Simulation summary

Formula & Symmetry & Functional & Result \\
\hline
tetragonal Sc2ZrGa4 & I4/mmm, tetragonal & DFT (r2SCAN) & closest Ga–Ga contact distance 2.57 Å; first-neighbor distance r(Sc–Ga) 2.82 Å; first-neighbor distance r(Zr–Ga) 2.87 Å \\
Tl2MnCl4 & P21/m & r²SCAN+U+rVV10 & first-neighbor distance r(Mn–Cl) 2.33 Å; first-neighbor distance r(Tl–Cl) 3.13 Å \\
monoclinic C5H5AgO4 & C2/c, monoclinic & r²SCAN+rVV10 & first-neighbor distance r(H–C) 1.09 Å; first-neighbor distance r(C–O) 1.21 Å; first-neighbor distance r(Ag–O) 2.19 Å \\
hexagonal Hf2NiAl3 & P63/mmc, hexagonal & DFT (r2SCAN) & first-neighbor distance r(Ni–Al) 2.54 Å; first-neighbor distance r(Hf–Al) 2.97 Å \\
monoclinic La2SiP4 & P21/m, monoclinic & DFT (r2SCAN) & first-neighbor distance r(Si–P) 2.22 Å; first-neighbor distance r(La–P) 2.95 Å \\
monoclinic LiBa2TcN4 & P21/m, monoclinic & DFT (r2SCAN) & first-neighbor distance r(Tc–N) 1.79 Å; first-neighbor distance r(Li–N) 1.94 Å; first-neighbor distance r(Ba–N) 2.78 Å \\
tetragonal Pd6SnSbTe & I4mm, tetragonal & DFT (r2SCAN) & first-neighbor distance r(Pd–Sb) 2.58 Å; first-neighbor distance r(Pd–Te) 2.75 Å; first-neighbor distance r(Pd–Sn) 2.81 Å; closest Pd–Pd contact distance 2.82 Å \\
hexagonal SrIr2 & P63/mmc, hexagonal & DFT (r2SCAN) & closest Ir–Ir contact distance 2.67 Å; first-neighbor distance r(Sr–Ir) 3.16 Å \\